* TaNbV3Mn [R3m], +2% biaxial strain in the (0001) plane, other dimensions held: GGA-PBE avg. NN distance rNN 2.627 angstrom, min. Nb–1NN distance 2.904 angstrom, first-shell Nb bond distance (max.) 3.131 angstrom
* ThCoGa4 [Cmcm, orthorhombic], -3% uniaxial strain along [001]: r²SCAN strain energy Es 6.298 meV atom⁻¹, uniaxial stress σ (positive in tension) -3.962 GPa
* Sr2HfZrO6 [P4/mmm]: GGA-PBE mass density 6.254 g/cm3, avg. NN distance rNN 2.245 angstrom, a 5.879 angstrom, cell length c 4.156 angstrom, average of the 6 shortest interatomic distances from the Zr site 2.085 angstrom
* Mg3CdGe2Si2N8 [P1, triclinic], on the lattice of Mg3ZnGe2Si2N8: mBJ hole effective mass mh* harmonically averaged over directions 1.317 m0
* Fe3Ni3O8 [Imm2, orthorhombic], +1.6% uniaxial strain along [001]: LDA (remark: doubtful) mean density of states in a window of roughly ±0.4 eV centred on EF 0.685 states/eV per atom, spin polarization around the Fermi energy -67.50 %, maximum spin magnetic moment on a single atom 3.282 μB
* Si [C2/m, monoclinic], +1.2% uniaxial strain along [100]: GFN1-xTB (tight binding) hole effective mass mh* harmonically averaged over directions 0.358 m0, strain energy Es 0.936 meV atom⁻¹, uniaxial stress σ (positive in tension) 1.104 GPa [measured: unstrained Si (Fd-3m): hole mass = 0.49 m_e (300 K)]
* wurtzite ZnTe [P63mc], -1% uniaxial strain along [0001]: r²SCAN strain energy Es 0.945 meV atom⁻¹, uniaxial stress σ (positive in tension) -0.993 GPa
* WMoP2As2 [Cm, monoclinic]: GGA-PBE mean density of states in a window of roughly ±0.2 eV centred on EF 0.183 states/eV per atom
* Y2InGaO6 [P-6m2], -0.5% biaxial strain in the (10-10) plane: SevenNet-0 (machine-learned potential) mean atomic volume 13.7 Å^3/atom
* ordered MoSe1.75S0.25, atomically thin sheet, -1% biaxial strain in its plane: MS2 hole effective mass mh* harmonically averaged over directions 0.653 m0
* zinc-blende MgTe, at 3 GPa: GGA-PBE a 6.347 angstrom, mass density 3.946 g/cm3, avg. NN distance rNN 2.748 angstrom [measured: MgTe (wurtzite, P63mc) at ambient pressure: density = 3.85 g/cm³; MgTe (zincblende, F-43m) at ambient pressure: a = 6.42 Å]
* anatase (TiO2), +1.6% biaxial strain in the (100) plane, other dimensions held: LDA+U hole effective mass mh* harmonically averaged over directions 1.486 m0 [measured: unstrained TiO2 (anatase, I41/amd): hole mass = 0.8 m_e]